We ran r2SCAN on orthorhombic YMn4Si2 in Cmmm, #65 and found that its ⟨V_Bader⟩(Y) is 14.9 Å³, its ⟨V_Bader⟩(Mn) is 13.7 Å³ and its ⟨V_Bader⟩(Si) is 19.6 Å³.
We ran r2SCAN on Ca3Ag2 in P4/mbm and found that its L* is 88, its a* coordinate in CIELAB color space is 1, its b* is 4 and its C* (CIELAB color) is 4.